Formula	System	Theory	Remark	Adsorption energy (negative if bound) [eV]
AlMe3 adsorbed on Si(111), with one OH on each top Si atom	coverage 0.87 per nm², intact	rev-vdW-DF2//r2SCAN+rVV10	not checked against measurements; an idealized termination; counts from the monomer, though the vapour can be largely dimers	-1.03